Simulation summary

With r2SCAN meta-GGA, we obtain for ScCrIr2Sb2 [Pmn21] a Sc 3d partial density of states at the Fermi level per eV per Sc atom of 0.68, a Cr 3d partial density of states at the Fermi level per eV per Cr atom of 1.02, an Ir 5d partial density of states at the Fermi level per eV per Ir atom of 0.37, a Sb 5s partial density of states at the Fermi level per eV per Sb atom of 0.028 and a Sb 5p partial density of states at the Fermi level per eV per Sb atom of 0.45.